r2SCAN run on ordered Hf0.5Zr0.5Si2 [No. 38] finished: C44 = 116 GPa, C55 = 112 GPa, C66 = 126 GPa
r2SCAN run on Co2NNb4 [No. 227] finished: C11 = 365 GPa, C12 = 164 GPa, C44 = 105 GPa
r2SCAN run on GaTi4Zn3 [No. 47] finished: C44 = 78.9 GPa, C55 = 111 GPa, C66 = 112 GPa
r2SCAN+rVV10 run on MoS2SeTeW [No. 156] finished: C11 = 200 GPa, C12 = 52.4 GPa, C13 = 11.1 GPa, C33 = 50.3 GPa, C44 = 15.8 GPa, C14 = -0.1 GPa
r2SCAN+rVV10 run on Br2Cl5Mg2Rb3 [No. 139] finished: C11 = 55.6 GPa, C12 = 17.6 GPa, C13 = 14.9 GPa, C33 = 50.1 GPa, C44 = 7.1 GPa, C66 = 20.9 GPa
r2SCAN run on AuCrSe4 [No. 10] finished: C44 = 33.2 GPa, C55 = 27.7 GPa, C66 = 33.1 GPa, C15 = 3.5 GPa, C25 = -17.8 GPa, C35 = -5.8 GPa
r2SCAN run on CaCuIn2 [No. 63] finished: C11 = 107 GPa, C12 = 36.7 GPa, C13 = 47.2 GPa, C22 = 92.3 GPa, C23 = 23.7 GPa, C33 = 109 GPa
r2SCAN run on TaMnNi [Imma] finished: C44 = 134 GPa, C55 = 128 GPa, C66 = 101 GPa
r2SCAN run on MgSb2O2(PO4)2 [P1] finished: C11 = 132 GPa, C12 = 47.2 GPa, C13 = 26.4 GPa, C22 = 123 GPa, C23 = 40.0 GPa, C33 = 63.4 GPa
r2SCAN run on ordered Zr1.5Ti0.5Zn [No. 123] finished: C11 = 134 GPa, C12 = 89.3 GPa, C13 = 93.1 GPa, C33 = 125 GPa, C44 = 56.8 GPa, C66 = 46.8 GPa
r2SCAN run on BaAg2SiO4 [I222] finished: C11 = 174 GPa, C12 = 69.9 GPa, C13 = 76.1 GPa, C22 = 124 GPa, C23 = 64.6 GPa, C33 = 121 GPa
r2SCAN+rVV10 run on Ba2PdCu [R3m] finished: C11 = 47.7 GPa, C12 = 21.2 GPa, C13 = 6.9 GPa, C33 = 25.8 GPa, C44 = 2.2 GPa, C14 = 1.1 GPa